compound & system & functional & result \\
\hline
bare Ge(100) in the p(2×2) buckled-dimer reconstruction & surface Ge atom (bonded to 3 Ge, and to O of the adsorbate; 0.7 Å below the adsorbate-free surface's top heavy atom) beside intact adsorbed MeOH, coverage 0.78 per nm² & r2SCAN on r2SCAN+rVV10 geometries & Bader charge of Ge (ground state) 0.25 e; Bader charge of Ge (with the core hole, counting its charge) 0.05 e \\
hexagonal GeO$_{2}$ & Al incorporated on the Ge sublattice ($\mathrm{Al_{Ge}}$), charge -1, atom: Ge with 4 O at 1.71 to 1.77 Å, 3.1 Å from the defect & r²SCAN & Bader charge of Ge (ground state) 2.51 e; change in the Bader charge of Ge (from the perfect crystal) -0.01 e \\